Formula	Space group	Case	Theory	Remark	Result
amorphous Ga-Zn-O with Ga:Zn = 5:1	-	O atom (neighbours Ga at 1.88 Å (which has 4 O), Ga at 1.90 Å (5 O), Ga at 1.91 Å (4 O); 2.16 Å from the defect) at an O vacancy (charge +2; the missing O was bonded to 2 Ga and 1 Zn; nearest metals Ga at 2.1 Å, Ga at 2.5 Å, Zn at 2.6 Å, Ga at 2.9 Å and Ga at 3.3 Å)	LAK ΔSCF on r2SCAN geometries	not checked against measurements; a learned potential made the glass; includes a lasting rearrangement of the glass; without the cell's charged background, about 0.2 eV higher per unit of positive charge	O 1s chemical shift in binding energy, referenced to the average of all O sites in the defect-free film 0.91 eV
amorphous In-Zn-O with In:Zn = 1:3	-	O atom (neighbours Zn at 1.84 Å (which has 4 O), Zn at 1.84 Å (4 O), In at 2.11 Å (4 O); H at 2.26 Å; 2.26 Å from the defect) at an O vacancy with one H 4.1 Å away (charge -1; as H on metal; the missing O was bonded to 1 In and 3 Zn; the metals nearest to the vacant site are In at 1.4 Å, Zn at 1.8 Å, Zn at 2.1 Å, Zn at 2.7 Å and Zn at 3.3 Å)	r2SCAN ΔSCF	not checked against measurements; a learned potential made the glass; it may ionize in a larger cell; metals trap two of the electrons, and in HSE06 such forms are almost never as stable as charge +1; without the cell's charged background, about 0.2 eV higher per unit of positive charge	O 1s chemical shift in binding energy, referenced to the average of all O sites in the defect-free film -1.17 eV
amorphous Ga-Zn oxide (Ga:Zn = 1:5)	-	O atom (of those within 4 Å) whose 1s level changes most at an O vacancy (charge 0)	LAK ΔSCF on r2SCAN geometries	not checked against measurements; a learned potential made the glass; some sites include a lasting rearrangement of the glass	average O 1s binding energy shift of the 3 O atoms coordinated by 3 Zn, with respect to the O average in the defect-free film -0.65 eV; average O 1s binding energy shift of the 9 O atoms coordinated by 4 Zn, with respect to the O average in the defect-free film -0.21 eV
amorphous In-Zn-O with In:Zn = 1:2	-	O atom (neighbours Zn at 1.94 Å (which has 4 O), In at 2.14 Å (5 O), In at 2.19 Å (6 O), Zn at 2.50 Å (4 O); 2.73 Å from the defect) at interstitial H (charge -1; as H on metal; nearest metals Zn at 1.6 Å, Zn at 1.7 Å, Zn at 3.2 Å, Zn at 3.2 Å and Zn at 3.2 Å)	HSE06 ΔSCF on r2SCAN geometries	not checked against measurements; a learned potential made the glass; usually not the lowest form at this charge; without the cell's charged background, about 0.2 eV higher per unit of positive charge	O 1s chemical shift in binding energy, referenced to the average of all O sites in the defect-free film -0.44 eV
zirconium silicate	I41/amd	V_Zr–P_Si center, charge -1, atom: O with 1 O at 1.49 Å and 1 Si at 1.70 Å, 1.9 Å from the defect	PBEsol ΔSCF on r2SCAN geometries	such values missed their lab check; less sure, as charge may have moved towards the hole	O 1s XPS chemical shift relative to the defect-free host 1.55 eV
amorphous multicomponent oxide with In, Ga and Zn cations in a mole ratio of 5:1:3	-	O atom (neighbours Zn at 1.99 Å (which has 3 O), In at 2.13 Å (5 O), In at 2.25 Å (6 O), In at 2.41 Å (5 O); 2.51 Å from the defect) at an O vacancy (charge 0; the missing O was bonded to 2 In and 2 Zn; nearest metals Zn at 1.6 Å, Zn at 1.7 Å, In at 2.0 Å, In at 2.3 Å and Ga at 3.3 Å)	HSE06 ΔSCF on r2SCAN geometries	not checked against measurements; a learned potential made the glass; the structure isn't a minimum in HSE06	O 1s chemical shift in binding energy, referenced to the average of all O sites in the defect-free film -0.57 eV
α-cristobalite SiO2(101) with 4.9 single silanols per nm²	-	O atom (in C9H17N2O3Ti; bonded to 2 O) of the adsorbed product of the step O-Ti(C5H5)(NMe2)2* + O3 → O-Ti(NMe2)2(C5H5O3)* (earlier: TiCp(NMe2)3 binds at O-H and loses NMe2 as HNMe2), coverage 0.61 per nm²	r2SCAN ΔSCF on r2SCAN+rVV10 geometries	not checked against measurements; the product may have lower forms; less sure, as electrons probably drifted into a level that the hole pulls down	core-level shift of O 1s with respect to the O bonded to 2 O in gaseous O3 -7.00 eV; final-state effect on the O 1s binding-energy shift with respect to O bonded to 2 O in gaseous O3 -2.48 eV
amorphous In-Ga-O with In:Ga = 1:1	-	O atom (of a hydroxyl; neighbours Ga at 1.83 Å (which has 4 O), In at 2.16 Å (6 O), In at 2.26 Å (7 O); H at 1.110 Å; 1.11 Å from the defect) at interstitial H (charge +1; as a hydroxyl; nearest metals Ga at 2.4 Å, Ga at 2.5 Å, In at 2.6 Å, In at 2.6 Å and In at 2.7 Å)	HSE06 ΔSCF on r2SCAN geometries	a learned potential made the glass; without the cell's charged background, about 0.2 eV higher per unit of positive charge	O 1s chemical shift in binding energy, referenced to the average of all O sites in the defect-free film 0.79 eV